First-principles data

| compound | symmetry | system | functional | remark | result |
|---|---|---|---|---|---|
| SiC | P6₃mc, No. 186 | interstitial Na at the Si core of the basal 90° Shockley partial, 4H polytype, Burgers vector 1/3⟨1-100⟩, line along ⟨11-20⟩, glide plane (0001), core structure: glide set, with the single-period reconstruction, one defect per 12.3 Å of line | r2SCAN meta-GGA | this method missed its lab check in Si; the clean core has a lower form, which was corrected for | binding energy to the dislocation in charge state +1 (positive = attractive) 1.93 eV |
| polar-oriented GaN with SiO₂ overlayers | - | N atom (bonded to 4 Ga at 1.93 to 1.97 Å; 3.9 Å from the defect's centre; 1.4 Å into the GaN from the interface at the Ga face (0001) of GaN) at an O vacancy with added 2 F (charge 0; 0.9 Å into the amorphous SiO2 from the interface at the Ga face (0001) of GaN) in a stack | r²SCAN ΔSCF on HSE06 geometries | atoms' shifts narrowly missed their lab check; one small model of the interface | N 1s binding energy shift referenced to the average in the interior of defect-free GaN -0.13 eV |
| amorphous InGaZnO₄ surface model (OH coverage = 6.9 nm⁻²) | - | band of the symmetric C-H stretch of CH3 bonded to C (2 modes per cell) at the reacting site before the step O-H* + O-SiH2(NEt2)* → (O)2SiH2* + HNEt2 (earlier: SiH2(NEt2)2 binds at O-H and loses NEt2 as HNEt2), 1.2 nm² cell | r²SCAN+rVV10 | not checked against measurements; one small patch, and a learned potential made the glass | infrared band strength per cell for out-of-plane polarisation 9.6 km/mol |
| amorphous In₂O₃ | - | In atom (neighbours O at 2.05, 2.12, 2.16, 2.18 and 2.20 Å; nearest metal In at 3.17 Å; 2.13 Å from the defect) at an O vacancy (charge +2; the missing O was bonded to 4 In; nearest metals In at 2.1 Å, In at 2.1 Å, In at 2.6 Å, In at 3.0 Å and In at 3.5 Å) | HSE06 ΔSCF on r²SCAN geometries | not checked against measurements; a learned potential made the glass; without the cell's charged background, about 0.2 eV higher per unit of positive charge | In 3d chemical shift in binding energy, referenced to the average of all In sites in the defect-free film 0.13 eV |